With r2SCAN meta-GGA, we obtain for Ba2YGaO5 [P21/c] a crystallographic density Dx of 5.73 g/cm^3, a formation energy ΔEcp relative to the most competing phases of -11 meV/atom and a cohesion energy of 5.83 eV/atom.